Calculated properties

We ran r²SCAN on MgMnGa₂ intermetallic (space group P4/mmm, No. 123) and found that its interband ε2 (3 eV) is 14 and its interband ε2 (5 eV) is 6.0.
We ran r2SCAN+rVV10 on BiIn4SnS8 (space group R3m) and found that its width of hyperbolic range is 0.09 eV and its mean interband ε2 from 800 to 2500 nm is 1.2.
When Tl2OsCl6 (space group I4/mmm) is calculated with r2SCAN+rVV10, the electrons per atom (filled shells, Tl 6s) is 2.0, the band centre from the valence band top (filled shells, Tl 6s) is -4.15 eV, the electrons per atom (filled shells, Tl 6p) is 0.7, the electrons per atom (filled shells, Os 5d) is 6.1, the band centre from the valence band top (filled shells, Os 5d) is -3.66 eV and the electrons per atom (filled shells, Cl 3p) is 5.3.
When La₆SnGe₂Te₃ (space group C2/m, No. 12) is calculated with HSE06, the theoretical band gap with spin-orbit coupling is 0.00 eV.
When SrRhGeN (space group P4/nmm, No. 129) is calculated with r²SCAN, the interband ε2 (3 eV) is 7.9 and the interband ε2 (5 eV) is 4.8.
When the barium ytterbium rhenium oxide Ba₂YbReO₆ (space group Fm3̄m, No. 225) is calculated with r²SCAN, the density is 8.36 g/cm³.
When the barium calcium iron oxide BaCaFe₄O₇ (space group Cc, No. 9) is calculated with r2SCAN+U, the largest spin moment within a sphere is 3.70 μB and the best other order less best altermagnet is -17 meV per magnetic atom.
We ran r²SCAN on Y₃Pd₂Pt intermetallic (space group P2₁/m, No. 11) (remark: metallic, and in good metals electrons carry most of the heat) and found that its bulk over shear modulus is 3.10, its longitudinal sound speed is 4.05 km/s, its transverse sound speed is 1.93 km/s, its mean sound speed is 2.17 km/s, its Debye temperature is 229 K and its minimum lattice thermal conductivity is 0.56 W/(m K).
We ran r²SCAN on the cerium iron nitride Ce₂Fe₁₇N₃ (space group R3̄m, No. 166) and found that its nearest neighbours (Fe–N) is 1.91 Å, its nearest neighbours (Fe–Fe) is 2.41 Å and its nearest neighbours (Ce–N) is 2.53 Å.
When MgNi₄Ga₈ intermetallic (space group I4/mmm, No. 139) is calculated with r²SCAN, the absorption of a small sphere in water (400 to 700 nm) is 14 μm²/μm³ and the absorption of a small sphere in water (700 to 1350 nm) is 4.2 μm²/μm³.
We ran r2SCAN+rVV10 on the cesium lead indium bromide Cs₃PbIn₃Br₈ (space group R3̄m, No. 166) and found that its mean Bader charge (Cs) is 0.83 e, its mean Bader charge (Pb) is 1.20 e, its mean Bader charge (In) is 0.73 e and its mean Bader charge (Br) is -0.74 e.
We ran r²SCAN on Y₂PtZn₁₆ intermetallic (space group R3m, No. 160) and found that its permittivity at 633 nm (ε1) is -4.3 and its permittivity at 633 nm (ε2) is 19.
We ran r²SCAN on Mg₂IrCu₃ intermetallic (space group R3̄m, No. 166) and found that its resistivity times mean free path along worst axis is 14.3 ×10⁻¹⁶ Ω m².
When Li₂B₂S₅ (space group Cmcm, No. 63) is calculated with r2SCAN shifted to the HSE06 gap, the refractive index at 589 nm (along a) is 2.35, the refractive index at 589 nm (along b) is 2.13 and the refractive index at 589 nm (along c) is 1.87.
When Pd₄ZnAl₃ intermetallic (space group R3̄m, No. 166) is calculated with r²SCAN, the reflectance (450 nm) is 20 %, the reflectance (550 nm) is 63 %, the reflectance (633 nm) is 87 % and the reflectance (650 nm) is 89 %.
When Sc₂SiTe (space group R3̄m, No. 166) is calculated with r²SCAN, the elastic constant (C11) is 126 GPa, the elastic constant (C12) is 39.7 GPa, the elastic constant (C13) is 48.4 GPa, the elastic constant (C33) is 120 GPa, the elastic constant (C44) is 55.2 GPa and the elastic constant (C14) is 15.3 GPa.
We ran r2SCAN+rVV10 on the rubidium lithium strontium bromide RbLiSr₂Br₆ (space group R3, No. 146) and found that its electron density of states mass is 0.38 m_e, its effective density of conduction states at 300 K is 5.8e+18 per cm³, its distance to the next conduction band is 1.21 eV, its hole mass is 7.5 m_e, its hole density of states mass is 16 m_e and its effective density of valence states at 300 K is 1.7e+21 per cm³.
In the lab, CaCO3 (R-3c) shows a longitudinal speed of sound of 6.57 km/s (298 K) and a Debye temperature of 495 K (298 K, from elastic constants, sound velocities). In the lab, CaCO3 (calcite, R-3c) shows a transverse speed of sound of 3.425 km/s (298 K, Hill average from measured single-crystal stiffnesses, ultrasonic pulse). We ran r²SCAN on CaCO₃-IIIb and found that its bulk over shear modulus is 1.98, its longitudinal sound speed is 6.34 km/s, its transverse sound speed is 3.48 km/s, its mean sound speed is 3.88 km/s, its Debye temperature is 509 K and its minimum lattice thermal conductivity is 1.4 W/(m K).
We ran r2SCAN+U+rVV10 on TiVBr6 (space group P-31m) and found that its formation energy is -1.22 eV per atom.
We ran r²SCAN on HoHg₂ intermetallic (space group P6/mmm, No. 191) and found that its resistivity times mean free path along worst axis is 16.6 ×10⁻¹⁶ Ω m² and its spin polarisation of current is 9 %.
We ran r²SCAN on Y₂Rh₂Zn intermetallic (space group C2/c, No. 15) and found that its quadrupole coupling size (Zn) is 19.8 MHz and its highest NQR line (Zn) is 5.82 MHz.
We ran r²SCAN on Ta₅Nb₂ intermetallic (space group I4/mmm, No. 139) and found that its mean Bader charge (Ta) is -0.02 e and its mean Bader charge (Nb) is 0.06 e.
We ran r²SCAN on the silver magnesium vanadium oxide AgMgVO₄ (space group I4̄, No. 82) and found that its bulk modulus is 61 GPa.
When La₂AgCuO₂Te₂ (space group P4̄m2, No. 115) is calculated with r²SCAN, the formation energy is -2.07 eV per atom.